First-principles data

Task: estimate the r²SCAN result for Li2HgCrF7 [Ima2, No. 46].
Answer: net spin moment 0.27 μB/atom

Q: What does HSEsol give for Al2O3 [P-4m2, No. 115]?
A: The calculated Eg^dir is 1.749 eV.
In the lab, Al2O3 (sapphire, R-3c) shows a band gap of 9.0 eV.

Q: What does r²SCAN give for Au2AgSn [P-6m2, No. 187] (remark: doubtful: it includes the strain energy of another functional's geometry)?
A: The formation enthalpy is 0.01 eV/atom.

Task: estimate the GGA-PBE result for MnNiS2 [Fd-3m, No. 227] (remark: doubtful: it includes the strain energy of another functional's geometry).
Answer: formation enthalpy -0.42 eV/atom